DFT results

Pb2UTeO8 (space group P21/c, #14), T = 300 K by r2SCAN -> ω at 50% κph accumulation (100 nm grains) 52 cm-1, ω at 90% κph accumulation (100 nm grains) 289 cm-1
BaTiSi3O9 (space group P-6c2), at 300 K by r2SCAN -> ω at 50% κph accumulation (100 nm grains) 116 cm-1, ω at 90% κph accumulation (100 nm grains) 362 cm-1